{"formula": "RbAuC2", "sg": "P4/mmm", "case": "-4.5% uniaxial strain along [001], other dimensions held", "xc": "PBEsol", "calculated band gap [eV]": 1.51}
{"formula": "tetragonal Al4Ru2Sc3Ti3", "sg": "I4/mmm", "case": "+6.75% shear strain between [100] and [001]", "xc": "AM05", "calculated band gap [eV]": 0.00}
{"formula": "tetragonal BaHN", "sg": "I4mm", "xc": "DD-RSH-CAM", "calculated band gap [eV]": 3.48}
{"formula": "HgPb2I2Cl2", "sg": "Cm", "xc": "HSE06", "calculated band gap [eV]": 2.27}